Computed values

- HCOOH adsorbed on Mo(111): r2SCAN+rVV10//rev-vdW-DF2 (remark: the same calculation in rev-vdW-DF2 missed its lab check on binding energies) harmonic free energy of adsorption at 10 Pa (200 °C) -0.73 eV, harmonic free energy of adsorption at 10 Pa (300 °C) -0.47 eV, harmonic free energy of adsorption at 10 Pa (400 °C) -0.21 eV